Computed values

Compound  Theory  Remark  Result
Ir(110) grown on SnO2(100)  r²SCAN+rVV10  this method failed a lab check: work of separation  work of separation per unit area 2.36 J/m²
Cmcm ZrSi2(010) on Fm-3m HfB12(100)  r²SCAN+rVV10  -  work of separation per unit area 3.71 J/m²; shortest nearest-neighbour distance across the interface 2.08 Å; contact potential difference (CPD) -0.539 eV
Fm-3m SrO(100) on Pm-3m Sr3BiN(100)  r²SCAN+rVV10  -  work of separation per unit area 0.803 J/m²; shortest nearest-neighbour distance across the interface 2.49 Å; dipole-induced potential shift at the interface -0.569 eV
C2/m Al2O3(100) on Pnma LaYO3(100)  r²SCAN+rVV10  -  work of separation per unit area 1.28 J/m²; shortest nearest-neighbour distance across the interface 1.85 Å; dipole-induced potential shift at the interface 0.936 eV
AlB2(10-12) grown on cubic TaN(100)  r²SCAN+rVV10  -  work of separation per unit area 2.95 J/m²; shortest nearest-neighbour distance across the interface 2.27 Å; contact potential difference (CPD) 2.06 eV
Fm-3m Rh(100) on P-421c Pd4S(100)  r²SCAN+rVV10  -  work of separation per unit area 4.06 J/m²; shortest nearest-neighbour distance across the interface 2.61 Å; contact potential difference (CPD) 0.302 eV
monoclinic Ga2O3(100) grown on BaSnO3(100)  r²SCAN+rVV10  -  work of separation per unit area 1.99 J/m²; shortest nearest-neighbour distance across the interface 2.00 Å; dipole-induced potential shift at the interface 0.611 eV
BiSe2(10-1) grown on ThCu2P2(0001)  r²SCAN+rVV10  -  work of separation per unit area 0.769 J/m²; shortest nearest-neighbour distance across the interface 2.40 Å; dipole-induced potential shift at the interface 0.0772 eV
NbAs(103) grown on Mg2Sn(111), fit 2  r²SCAN+rVV10  this method failed a lab check: work of separation  work of separation per unit area 0.971 J/m²
P63/mmc C(0001) on P63/mmc Ti(0001)  r²SCAN+rVV10  -  work of separation per unit area 2.05 J/m²; shortest nearest-neighbour distance across the interface 2.20 Å; contact potential difference (CPD) -0.434 eV
TaSb2(001) grown on Ag2BaSnS4(010)  r²SCAN+rVV10  this method failed a lab check: work of separation  work of separation per unit area 1.76 J/m²
Si3Ge(110) [diamond structure (100)] grown on MoO3(100)  r²SCAN+rVV10  -  work of separation per unit area 2.14 J/m²; shortest nearest-neighbour distance across the interface 1.68 Å; dipole-induced potential shift at the interface -2.08 eV